Y3Co6Al2 (Im-3m) was studied in r²SCAN, where its Js equals 0.44 T and its spin polarization at the Fermi level equals -41 %.

Within r²SCAN, Hf2Fe2CoIrAl2 (P-4m2) is found to have an E_above_hull of 81 meV/atom, a crystal binding energy relative to isolated atoms of 5.67 eV/atom, a calculated density of 11.54 g/cm3 and an E_form (SOC) of -0.538 eV/atom.